Ca2Rh3PtSb4 (space group P-4m2); DFT-r2SCAN; interband part of Im ε(ω) at a photon energy of 3 eV 6.6; interband part of Im ε(ω) at a photon energy of 5 eV 7.4